At the HSE06 level, ordered In<sub>0.5</sub>Al<sub>0.5</sub>BO<sub>3</sub> (space group R-3) shows a min ω<sub>opt</sub>(Γ) of 199 cm^-1 and an ω<sub>max</sub>(Γ) without LO-TO splitting of 1277 cm^-1.